Calculated properties

| formula | case | theory | remark | lowest formation energy plus long-range migration barrier (charge +1) [eV] |
|---|---|---|---|---|
| H_i in low-density a-InGaZnO4 (ρ = 4.75 g/cm³) | 168-atom sample no. 4, Fermi level at the conduction band minimum, against ½H2 | DD-PBE0 | a learned potential made the glass; the activation energy is too high, to judge by measurements | 1.22 |